Computed values

* NiCl(H2O)5²⁺ (aq), octahedral, S = 1/2: ωB97M-V/SMD//B3LYP-D4 with no outer waters (remark: spin-contaminated) intrinsic atomic orbital charge on Ni 1.49 e, intrinsic atomic orbital charge on the Cl ligand -0.33 e, mean intrinsic atomic orbital charge per water ligand 0.17 e, intrinsic atomic orbital charge on the most positive H 0.456 e, spin population on Ni 1.17